Simulation summary

[HSE] monoclinic CsRbAu2SSe in Pm, monoclinic: conduction-band effective mass = 0.33 m_0
[HLE17] orthorhombic Mg6S5Te in C222, orthorhombic: conduction-band effective mass = 0.33 m_0
[TASK] monoclinic PtS2Cl2 in C2/m, monoclinic (remark: doubtful): conduction-band effective mass = 0.35 m_0
[MS1] trigonal potassium hexahydridosilicate: conduction-band effective mass = 0.46 m_0
[r²SCAN] tetragonal CuAuInAlTe4 in I-4, tetragonal: conduction-band effective mass = 0.05 m_0
[LDA] Ba2TlPCl2 in P-6m2: conduction-band effective mass = 0.32 m_0
[r²SCAN] Fr2NiH2F2 in Fmmm: conduction-band effective mass = 1.12 m_0
[HSE12s] tetragonal Ta4Ru2NiPdSn4 in I-4, tetragonal: conduction-band effective mass = 0.51 m_0
[GGA-PBEsol] triclinic Ga2Al2Te3Se3 in P1, triclinic: conduction-band effective mass = 0.21 m_0
[rVV10] triclinic CuAsO2 in P-1, triclinic: conduction-band effective mass = 0.88 m_0
[r2SCAN+D4] tetragonal In4AlP5 in I-4m2, tetragonal: conduction-band effective mass = 0.12 m_0
[r2SCAN+rVV10] tetragonal Lu2MoO6 in I-42m, tetragonal: conduction-band effective mass = 2.58 m_0
[rev-vdW-DF2] HgHI in P1, sheet, 1 layer: conduction-band effective mass = 0.29 m_0
[rVV10] 1T-calcium diiodide, sheet, 1 layer: conduction-band effective mass = 0.64 m_0
[GGA-PBEsol] Cs2RbTcO4 in I-42m: conduction-band effective mass = 1.35 m_0
[HSE] Cs4CdFeF8 in Cmmm: conduction-band effective mass = 0.48 m_0
[r²SCAN] tetragonal LiLuS2 in I4_1/amd, tetragonal: conduction-band effective mass = 0.36 m_0
[r²SCAN] tetragonal ZnTa2O6 (zinc tantalate) in P4_2/mnm, tetragonal (remark: doubtful): conduction-band effective mass = 1.44 m_0
[r²SCAN] tetragonal K2CdGeSe4 in I-42m, tetragonal: conduction-band effective mass = 0.49 m_0
[r2SCAN+rVV10] Ra2ZrO4 in I4/mmm (remark: doubtful): conduction-band effective mass = 0.57 m_0
[mBEEF] trigonal RbHgBiBr6 in P312, trigonal: conduction-band effective mass = 0.94 m_0
[TPSS] monoclinic Sn4Ge4Se5Te3 in Pm, monoclinic, sheet, 2 layers (remark: doubtful: the cells may differ in a second way, such as a distortion that only some of them made, so their differences needn't come from the stated change): conduction-band effective mass = 1.25 m_0
[HSEsol] monoclinic Na3AgAu2C6 in C2/m, monoclinic: conduction-band effective mass = 0.29 m_0
[r2SCAN+rVV10] monoclinic TiSnPtS6 in Cm, monoclinic, sheet, 2 layers (remark: doubtful): conduction-band effective mass = 0.63 m_0
[r²SCAN] monoclinic Ca2AlBiO6 in P2_1/c, monoclinic: conduction-band effective mass = 0.69 m_0
[r2SCAN+rVV10] orthorhombic CaBiO2I in Cmcm, orthorhombic: conduction-band effective mass = 0.61 m_0
[HSE06+D3] monoclinic Hf2ZrS4Se2 in C2, monoclinic, sheet, 3 layers (remark: doubtful): conduction-band effective mass = 0.43 m_0
[GGA-PBEsol] monoclinic Tl2Pb2Se3 in C2/m, monoclinic: conduction-band effective mass = 0.17 m_0
[r2SCAN+D3(BJ)] triclinic KInAs in P-1, triclinic (remark: doubtful): conduction-band effective mass = 0.20 m_0
[r2SCAN+D3(BJ)] monoclinic Te3SeO8 in Pm, monoclinic: conduction-band effective mass = 0.91 m_0
[r2SCAN+D3(BJ)] SbTeCl in P3m1, sheet, 2 layers: conduction-band effective mass = 0.17 m_0
[r2SCAN+rVV10] CsRbCa2As2 in P4mm: conduction-band effective mass = 0.25 m_0